| compound | space group | case | theory | remark | formation energy [eV] |
|---|---|---|---|---|---|
| LaTe2S | - | neutral Te vacancy in a sheet, 32-atom cell, from the pure elements | r²SCAN | doubtful | 0.50 |
| CoPdNi14 | Amm2 | neutral vacancy on the nickel sublattice (site 5 of 7), supercell size: 48 atoms, reference: pure elements | GGA-PBEsol | - | 1.44 |